First-principles data

Compound; Symmetry; Method; Remark; Mixing energy relative to GeS and GeSe in the P3m1 structure [meV atom⁻¹]
Ge8Se5S3; Cm; HSE06; doubtful: it includes the strain energy of another functional's geometry; 4.675